First-principles data

HSE06 gives Sn2Ca3GeTe6 [P1] (remark: doubtful: it includes the strain energy of another functional's geometry) a ΔE_mix vs. Pm CaGeTe2 and Pm CaSnTe2 of 4.117 meV/atom.